Simulation summary

Within optB88-vdW, SrAl$_5$Ga (space group P4mm) (remark: doubtful: it includes the strain energy of another functional's geometry) is found to have a SrGa$_6$–SrAl$_6$ mixing energy (P4/mmm endmembers as reference) of -22.65 meV per atom.